Calculated properties

- Sr3Ga4O9 (P-1): HSE06+D3 magnetic moment 0.00 μB per atom
- Fe7Ga3 (R-3m), (11-20) surface: r²SCAN work function 4.68 eV
- Ti6Cr7 (R-3m): GGA-PBEsol density 6.15 g/cm³, energy above competing phases 58 meV/atom, states at Fermi level 0.96 per eV per atom
- CaZnSi3O8 (P-1), interstitial Mg: the study of a defect (r²SCAN, against HSE06's band edges) defect's formation energy in mid-gap, under the growth that favours it 2.08 eV, interstitial's formation energy in mid-gap, from its element -1.03 eV
- rhombohedral Na2CaSi4 (R-3m): r²SCAN+rVV10 shear modulus 19 GPa, Young's modulus 47 GPa
- (110) tetragonal PrNi5B2 surface (P4/mmm): r²SCAN (remark: on the Ni side of (110), next to Ni) barrier to splitting gaseous CH4 in r2SCAN 0.07 eV, barrier to splitting adsorbed CH4 in r2SCAN 0.37 eV, transition-state energy for splitting CH4 in r2SCAN 0.07 eV
- 6H-BaRuO3 (P63/mmc), (10-10) surface: RPBE adsorption energy of H by RPBE -0.72 eV, adsorption energy of CH3 by RPBE 0.57 eV, adsorption energy of H less that of CH3 by RPBE -1.28 eV
- L21 Ni2MnGa: r²SCAN root-mean-square Fermi velocity 4.94 10⁵ m/s, plasma frequency along a 6.73 eV, plasma frequency along b 6.73 eV, plasma frequency along c 6.73 eV